DFT results

DFT (PBEsol) predicts that gallium at the aluminum position (site 5 of 5) in ordered AlP0.8Sb0.2 (space group Cm) (1-in-25 replacement) has a theoretical maximum bandgap in the neighbourhood of the Fermi energy of 0.557 eV and a theoretical gap between the highest occupied and lowest unoccupied levels of 0.557 eV.

WC gives a (311) film of PtAl2 (about 7 Å thick) an electronic density of states near the Fermi level (within about 0.2 eV) of 0.536 states/eV per atom.

SevenNet-0 (machine-learned potential) gives niobium at the hafnium position (site 1 of 2) in Hf4C2SbAs (space group P-6m2) (1-in-16 replacement) a ΔE_sub of 0.69 eV.

DFT (r2SCAN) predicts that a neutral vacancy on the selenium sublattice in Sc4As3Se (space group Cmmm) (32-atom supercell) has an electronic density of states near the Fermi level (within about 0.4 eV) of 0.296 states/eV per atom.

DFT-LDA gives SnIn2Zr5 (space group I4/mcm) an electronic density of states near the Fermi level (within about 0.4 eV) of 1.174 states/eV per atom.

DFT (r2SCAN) gives molybdenum at the palladium position in Pd2B (space group Pnnm) (1-in-16 replacement) an a of 4.780 Å, a unit cell dimension b of 5.060 Å, a unit-cell edge length c of 3.161 Å, an average distance from the impurity site to the 3 nearest atoms of 2.139 Å and a change in average atomic volume of 0.397 %.

optB86b-vdW gives hafnium at the lanthanum position (3-fold site) in ZnRu2La5 (space group Fmmm) (1-in-20 replacement) (remark: doubtful: it includes the strain energy of another functional's geometry) a ΔE_sub of 0.55 eV.

DFT (PBEsol) gives neutral nitrogen at an interstitial site in Zr5Sb3P (space group P6_3/mcm) (36 atoms per supercell, pure elements as reference) a defect formation energy of 0.54 eV.

DFT (r2SCAN) gives Fe substituting for Ni in Pt5NiP (space group P4/mmm) (1 in 4) an electronic density of states near the Fermi level (within about 0.4 eV) of 0.571 states/eV per atom, an electron spin polarization in an energy window around EF of -31.26 % and a largest atomic spin magnetic moment of 3.689 Bohr magnetons.

DFT (r2SCAN) predicts that the (11-20) surface of ZrNbAlC (space group P-3m1) (8.0 Å film) has a work function φ of 3.16 eV.

DFT (PBEsol) gives a (110) film of PtGe2 (about 11 Å thick, with Pd for the outermost Pt) a mean NN distance of 2.549 Å, a thickness between the outermost atoms of 8.577 Å and a distance from a substituent to the closest unsubstituted atom of the slab of 2.480 Å.

HSE03 gives CuCsF3 (space group I4/mcm) a Hill shear modulus of 16.75 GPa, a Young's modulus (Voigt–Reuss–Hill average) of 42.01 GPa, an elastic stiffness constant C11 of 39.91 GPa, an elastic stiffness constant C12 of 9.05 GPa, an elastic stiffness constant C13 of 19.15 GPa and an elastic stiffness constant C33 of 119.7 GPa.